DFT results

Compound & Symmetry & Case & Functional & Remark & Result \\
\hline
amorphous form of InGaZnO₄ & - & Ga atom (neighbours O at 1.85, 1.85 and 1.87 Å; H at 1.61 Å; nearest metal Zn at 2.93 Å; 1.61 Å from the defect) at an O vacancy holding one H (charge -1; as H on metal; the missing O was bonded to 1 Ga and 2 Zn; nearest metals Ga at 1.7 Å, Zn at 1.9 Å, Zn at 2.1 Å, Ga at 3.2 Å and Ga at 3.6 Å) & r²SCAN ΔSCF & not checked against measurements; a learned potential made the glass; it may ionize in a larger cell; metals trap two of the electrons, and in HSE06 such forms are almost never as stable as charge +1; without the cell's charged background, about 0.2 eV higher per unit of positive charge & core-level Ga 2p binding-energy shift (relative to its element's mean in the defect-free film) 0.01 eV \\
Mg₃TiNi₂ & Fd-3m & r2SCAN-relaxed structure & r²SCAN & - & ballistic conductance per area (across the (001) plane) 0.324 ×10¹⁵ S/m²; ballistic conductance per area (across the (110) plane) 0.329 ×10¹⁵ S/m²; ballistic conductance per area (across the (111) plane) 0.337 ×10¹⁵ S/m² \\
electron-induced loss of a singly charged iodine cation from gas-phase GeOI leaving neutral GeO and 2 free electrons & - & - & ωB97M-V//ωB97X-D3(BJ) & not checked against measurements & thermochemical threshold energy at 0 K 10.53 eV \\
the gas-phase reaction Al(CH3CH(CH3)O)(CH3)2 + HOSiH2OSiH2OH → Al(OSiH2OSiH2OH)(CH3CH(CH3)O)(CH3) + CH4 & - & second reactant: a molecular model of a pair of neighbouring silanols; surface modeled: silica & PBE0-D3(BJ)//ωB97X-D3(BJ) & not checked against measurements; a proton relay through the neighboring OH wasn't searched, and can be far lower & activation enthalpy at 298 K (from separated reactants, singlet path) -67.6 kJ/mol \\